Simulation summary

CCSD(T)//ωB97X-D3(BJ) gives the gas-phase ion-pair formation e⁻ + Ge(O)H → GeO⁺ + H⁻ + e⁻ (remark: not checked against measurements) a thermochemical threshold energy at 0 K of 10.91 eV.
CCSD(T)//ωB97X-D3(BJ) predicts that the gas-phase dissociative ionization e⁻ + CrS2 → CrS + S⁺ + 2 e⁻ (remark: not checked against measurements; a large triples correction) has a thermochemical threshold energy at 0 K of 13.62 eV.
CCSD(T)//ωB97X-D3(BJ) gives electron-impact ion-pair formation from gas-phase HfH3(SH) giving HfH2(SH)⁺ and H⁻ (remark: not checked against measurements) a thermochemical threshold energy at 0 K of 9.77 eV.
ωB97M-V//ωB97X-D3(BJ) gives the gas-phase dissociative ionization e⁻ + BMe → B⁺ + CH3 + 2 e⁻ (remark: not checked against measurements) a thermochemical threshold energy at 0 K of 12.30 eV.
CCSD(T)//ωB97X-D3(BJ) predicts that gas-phase negative ion formation via e⁻ + C2H5Br → CH3CHBr + H⁻ (parent molecule: bromoethane) (remark: not checked against measurements) has a thermochemical threshold energy at 0 K of 3.46 eV.
r2SCAN-D4//ωB97X-D3(BJ) predicts that the gas-phase dissociative electron attachment e⁻ + Ir(MeCp)(cod) → Ir(cod)⁻ + MeCp (cod: 1,5-cyclooctadiene) (remark: not checked against measurements) has a thermochemical threshold energy at 0 K of 4.18 eV.
PBE0-D3(BJ)//ωB97X-D3(BJ) gives the gas-phase dissociative electron attachment e⁻ + InH2(NMe2) → InH(NMe2) + H⁻ (remark: not checked against measurements) a thermochemical threshold energy at 0 K of 2.35 eV.
B2GP-PLYP-D3(BJ)//ωB97X-D3(BJ) predicts that the gas-phase dissociative electron attachment e⁻ + Zr(NMe2)3 → Zr(NMe2)2⁻ + NMe2 (remark: not checked against measurements; spin-contaminated) has a thermochemical threshold energy at 0 K of 3.69 eV.
PBE0-D3(BJ)//ωB97X-D3(BJ) predicts that the gas-phase DEA reaction SiCl(OH)3 + e⁻ → Si(OH)3⁻ + Cl (remark: not checked against measurements) has a thermochemical threshold energy at 0 K of 3.77 eV.
r2SCAN-D4//ωB97X-D3(BJ) predicts that e + MoSF → F + MoS+ + 2e (dissociative ionization, gas phase) (remark: not checked against measurements) has a thermochemical threshold energy at 0 K of 13.13 eV.
B2GP-PLYP-D3(BJ)//ωB97X-D3(BJ) predicts that electron-impact ion-pair formation from gas-phase ScFCl2 giving ScFCl⁺ and Cl⁻ (remark: not checked against measurements) has a thermochemical threshold energy at 0 K of 8.82 eV.
ωB97M-V//ωB97X-D3(BJ) gives the gas-phase dissociative electron attachment e⁻ + SiF3(OAc) → SiF3 + OAc⁻ (remark: not checked against measurements) a thermochemical threshold energy at 0 K of 2.26 eV.